Task: estimate the TASK on r2SCAN geometries result for GaN (space group P63mc) with 2.08% Se occupancy of the N sites (9.2×10²⁰ Se atoms per cm³) (periodic array of neutral dopants, at the undoped r2SCAN lattice, no spin-orbit coupling) (remark: the same calculation in HSE06 missed its lab check).
Answer: calculated energy gap change of the dopant-free host with an equal number of excess electrons in a homogeneous neutralizing background -0.034 eV, upward shift of the absorption onset energy (pristine host, same electron density, uniform neutralising background) 1.285 eV, optical effective mass for the same electron doping modelled by a uniform neutralising background instead of dopants 0.405 m_e and unscreened plasma energy E_p of the undoped host with an equal conduction-electron density on a uniform positive background 1.76 eV